At the DFT-r2SCAN level, MoPb3S6Se2 (space group C2/m, monoclinic) shows a mean bond length between the Pb site and its 6 nearest neighbours of 2.760 Å.
At the DFT-r2SCAN level, PbSr4O5 (space group C2/m, monoclinic) shows a mean bond length between the Pb site and its 6 nearest neighbours of 2.639 Å.